rhombohedral double perovskite MnNiLa₂O₆ / r²SCAN+U, averaged at 300 K / average effective mass of holes: 0.93 mₑ
HfMoO₇Se (space group P1) / r²SCAN+D4, averaged at 300 K / average effective mass of holes: 4.83 mₑ
Tl4PbO3 (space group P3m1) / r²SCAN, averaged at 300 K / average effective mass of holes: 1.31 mₑ
ZrMgF₆ (space group Cmcm) / r²SCAN, averaged at 300 K / average effective mass of holes: 7.52 mₑ
K2CuAuCl6 (space group P21/c) / r²SCAN, averaged at 300 K / average effective mass of holes: 0.83 mₑ
Cr₅NaSe₈ (space group C2/m) / r²SCAN, averaged at 300 K / average effective mass of holes: 1.27 mₑ
AcOCl (space group P4/nmm) / r²SCAN+rVV10, averaged at 300 K / average effective mass of holes: 2.45 mₑ
OsGd₂O₇ (space group Cmcm) / r²SCAN, averaged at 300 K / average effective mass of holes: 1.60 mₑ